With r2SCAN+rVV10, we obtain for Zn/Si co-doped zinc-blende AlN (16.7% Zn and 16.7% Si, as fractions of cation sites) (zero stress, one Al$_{32}$Zn$_{8}$Si$_{8}$N$_{48}$ special quasirandom structure (SQS)) a V per cation of 20.74 Å^3.